Calculations on TiGeSi2N4O2 (P1) with PBE yield a shear modulus (Hill average) of 58.31 GPa, a Young's modulus (Hill average) of 147.0 GPa, a highest zone-centre vibration of the computed cell of 953.2 cm⁻¹, an energy of mixing from GeSiN2O and TiSiN2O in the Cc structure of 9.295 meV/atom, a Poisson's ratio (Hill average) of 0.261 and a longitudinal speed of sound in a polycrystal of 7.521 km/s.
Calculations on Ni2Cu3Ag (Amm2) with EAM (force field) yield a shear modulus (Hill average) of 30.21 GPa, a Young's modulus (Hill average) of 83.18 GPa, a highest zone-centre vibration of the computed cell of 254.8 cm⁻¹, an energy of mixing from NiCu2 and NiAg2 in the I4/mmm structure of 44.08 meV/atom, a Poisson's ratio (Hill average) of 0.377 and a longitudinal speed of sound in a polycrystal of 4.104 km/s.
With PBE, we obtain for cubic ordered CsBr0.5Cl0.5 (Fm-3m) a shear modulus (Hill average) of 6.67 GPa, a Young's modulus (Hill average) of 17.12 GPa, a highest zone-centre vibration of the computed cell of 84.92 cm⁻¹, an energy of mixing from CsBr and CsCl in the Pm-3m structure of 6.488 meV/atom, a Poisson's ratio (Hill average) of 0.283 and a longitudinal speed of sound in a polycrystal of 2.377 km/s.
Calculations on monoclinic C7 Ge5 (Cm) with PET-MAD-S 1.6 (machine-learned potential) yield a shear modulus (Hill average) of 52.03 GPa, a Young's modulus (Hill average) of 135.8 GPa, a highest zone-centre vibration of the computed cell of 1578 cm⁻¹, a Poisson's ratio (Hill average) of 0.305, a longitudinal speed of sound in a polycrystal of 6.091 km/s and a transverse speed of sound in a polycrystal of 3.228 km/s.
With r²SCAN, we obtain for TlSe-type thallium indium ditelluride a shear modulus (Hill average) of 13.06 GPa, a Young's modulus (Hill average) of 32.93 GPa, an elastic constant C11 of 34.40 GPa, an elastic constant C12 of 15.70 GPa, an elastic constant C13 of 12.91 GPa and an elastic constant C33 of 59.23 GPa.
With r2SCAN+D3(BJ), we obtain for rhombohedral Ga1 In2 N6 Sc3 (R3) a shear modulus (Hill average) of 53.08 GPa, a Young's modulus (Hill average) of 142.2 GPa, a highest zone-centre vibration of the computed cell of 633.9 cm⁻¹, an energy of mixing from ScInN2 and ScGaN2 in the P3m1 structure of -9.621 meV/atom, a Poisson's ratio (Hill average) of 0.339 and a longitudinal speed of sound in a polycrystal of 6.524 km/s.
With LDA, we obtain for Si3Ge5 (P-43m) a shear modulus (Hill average) of 60.73 GPa, a Young's modulus (Hill average) of 146.3 GPa, an energy of mixing from Si and Ge in the Fd-3m structure of 16.44 meV/atom, a Poisson's ratio (Hill average) of 0.205, a Vickers hardness (empirical estimate) of 9.170 GPa and a longitudinal speed of sound in a polycrystal of 6.065 km/s.
With MACE-MPA-0 (machine-learned potential), we obtain for tetragonal ordered Mg0.5Zn0.5O (P-4m2) a shear modulus (Hill average) of 43.75 GPa, a Young's modulus (Hill average) of 117.0 GPa, an elastic constant C11 of 206.8 GPa, an elastic constant C12 of 60.45 GPa, an elastic constant C13 of 105.4 GPa and an elastic constant C33 of 131.4 GPa.
With MACE-MPA-0 (machine-learned potential), we obtain for monoclinic ordered NiGe0.5Si0.5 (P21/m) a shear modulus (Hill average) of 65.96 GPa and a Young's modulus (Hill average) of 172.5 GPa.
With PBE, we obtain for orthorhombic Ge2 N2 O1 (Cmc21) a shear modulus (Hill average) of 59.38 GPa, a Young's modulus (Hill average) of 142.8 GPa, a Poisson's ratio (Hill average) of 0.203, a longitudinal speed of sound in a polycrystal of 6.015 km/s, a transverse speed of sound in a polycrystal of 3.674 km/s and an elastic Debye temperature of 497.8 K.
Calculations on L12 AgAu3 (Pm-3m) with MACE-MPA-0 (machine-learned potential) yield a shear modulus (Hill average) of 23.45 GPa, a Young's modulus (Hill average) of 65.96 GPa, a highest zone-centre vibration of the computed cell of 135.1 cm⁻¹, an energy of mixing from Ag and Au in the Fm-3m structure of -41.18 meV/atom, a Poisson's ratio (Hill average) of 0.406 and a longitudinal speed of sound in a polycrystal of 3.041 km/s.
Calculations on hexagonal C2 Si1 Ti1 (P63mc) with SevenNet-0 (machine-learned potential) yield a shear modulus (Hill average) of 67.99 GPa, a Young's modulus (Hill average) of 182.5 GPa, an elastic constant C11 of 319.2 GPa, an elastic constant C12 of 161.3 GPa, an elastic constant C13 of 143.4 GPa and an elastic constant C33 of 228.7 GPa.
Calculations on CdO (F-43m) with SevenNet-0 (machine-learned potential) yield a shear modulus (Hill average) of 17.99 GPa, a Young's modulus (Hill average) of 50.51 GPa, an elastic constant C11 of 99.45 GPa, an elastic constant C12 of 81.93 GPa, an elastic constant C44 of 29.00 GPa and a Poisson's ratio (Hill average) of 0.404.
Calculations on NbWO4 (Cmmm) with PET-MAD-S 1.6 (machine-learned potential) yield a shear modulus (Hill average) of 107.0 GPa, a Young's modulus (Hill average) of 281.3 GPa, a Poisson's ratio (Hill average) of 0.315, a longitudinal speed of sound in a polycrystal of 6.909 km/s, a transverse speed of sound in a polycrystal of 3.590 km/s and an elastic Debye temperature of 532.0 K.
With EAM (force field), we obtain for MoW3Pt6Au6 (I4mm) a shear modulus (Hill average) of 29.34 GPa, a Young's modulus (Hill average) of 83.59 GPa and a highest zone-centre vibration of the computed cell of 153.7 cm⁻¹.
With PET-MAD-S 1.6 (machine-learned potential), we obtain for tetragonal Cd3 In1 Pt2 Zn2 (I4mm) a shear modulus (Hill average) of 21.64 GPa, a Young's modulus (Hill average) of 60.58 GPa, a highest zone-centre vibration of the computed cell of 201.2 cm⁻¹, an energy of mixing from PtCd2Zn and PtIn2Zn in the P4/mmm structure of -18.57 meV/atom, a Poisson's ratio (Hill average) of 0.400 and a longitudinal speed of sound in a polycrystal of 3.362 km/s.